Simulation summary

| crystal | space group | case | functional | remark | result |
|---|---|---|---|---|---|
| Zr_Hf at the 180° domain wall on (010) in polar orthorhombic Hf₀.₅Zr₀.₅O₂ (space group Pca2_1) | - | polar layers in register with the tetragonal pattern kept, cation planes alternating along c, -1% biaxial strain normal to the polar axis, 0 charge state, defect at non-polar parent-cell coordinates (0, 0, 0), one defect per 53 Å² wall area, wall motion without O leaving its cation tetrahedron | PBEsol on r²SCAN+rVV10 geometries | not checked against measurements | energy barrier for the domain wall to step through the defect in the easier direction 0.053 eV; energy barrier for the domain wall to step through the defect in the harder direction 0.083 eV; overall migration barrier of the domain wall past the defect in the easier direction 0.104 eV; overall DW propagation barrier across the defect site (harder direction) 0.109 eV; domain-wall motion barrier without the defect, for the same wall area 0.080 eV |
| rocksalt MgO | - | Tc_{Mg}, M_tot = 2 μ_B at q = +1, M_tot = 1 μ_B at q = 0 | HISS | the carrier changes its orbital on the way; such barriers missed their lab check, and real ones can be far lower | activation barrier for capture of an electron at charge +1, Marcus model 0.66 eV; E_b (Marcus), hole capture, q = 0 2.31 eV |
| surface reaction AlI₄* → AlI₃* + I* over η2-CuAl(001) (Al/Cu termination, b < c < a setting) | - | - | harmonic transition-state theory on optB88-vdW//rev-vdW-DF2 | the same calculation in rev-vdW-DF2 missed its lab check on barriers | log10(k_1/s⁻¹), forward step, T = 200 °C 11.8; log10(k_1/s⁻¹), forward step, T = 300 °C 11.9; log10(k_1/s⁻¹), forward step, T = 400 °C 11.9; log₁₀(k_−1/s⁻¹), reverse step, per site with θ = 1 for each reacting adsorbate, T = 300 °C 11.1 |
| inward N transport at the tetragonal MoSi₂(110) surface terminated by both Mo and Si | - | adsorbed nitrogen at 9.3 atoms per nm² (5 per cell), only the most loosely bound atom leaving the adlayer, from its most favorable surface site to its most favorable site at most 2.15 Å below the surface | RPBE + harmonic transition-state theory on rescaled rev-vdW-DF2 geometries and vibrations | not checked against measurements; the layer reconstructs the surface, and other reconstructions may be lower; metastable, as a structure with another adatom moved lies lower; a whole plane shifted sideways, so it may depend on the slab's size | common logarithm of the first-order rate constant (s⁻¹) at 200 °C 0.8; common logarithm of the first-order rate constant (s⁻¹) at 300 °C 3.0; common logarithm of the first-order rate constant (s⁻¹) at 400 °C 4.5 |
| α-quartz SiO2 | P3221 | Bi on Si's site, charge 0, spin 1/2, about C1 symmetry, nucleus: Si with 4 O at 1.60 to 1.62 Å, 4.27 Å from the atom with the most spin | HSE06 | - | spin density integrated over the atom's Voronoi cell 0.004 electrons; spin-up minus spin-down s occupation in the atom's PAW sphere 0.001 electrons; p contribution to the site's PAW-sphere spin magnetisation 0.003 electrons; d-orbital spin population in the atom's PAW sphere 0.002 electrons |
| amorphous 1:4:1 indium-gallium-zinc oxide | - | Ga atom (bonded to 5 O at 1.86 to 2.07 Å), quenched, defect-free, sample ID 7 | HSE06 on r²SCAN geometries | such values missed their lab check; a learned potential made the glass | ⁷¹Ga quadrupolar coupling constant C_Q -14.9 MHz |
| wurtzite AlN with Mg on 8.33% of the cation sites and Hf on 8.33% of the cation sites | - | (0001) film at +3% biaxial strain, one quasi-random Al40Mg4Hf4N48 cell, uniform polarization reversal through the layered hexagonal structure | r²SCAN+rVV10 | not checked against measurements | barrier height for polarization switching 132.9 meV per formula unit; end-point energy difference of the switching path (final minus initial) at fixed dopant arrangement 0.2 meV per formula unit; P_s = ΔP/2 along the c axis 107.2 μC/cm² |
| Ge at the (10-12)[1-210] symmetric tilt grain boundary in hcp Ru | - | substituting for Ru 2.9 Å from the boundary plane, one solute atom per 0.69 nm² | r²SCAN | this method missed its lab check | solute binding energy relative to a substitutional site in bulk Ru, negative if bound -0.30 eV |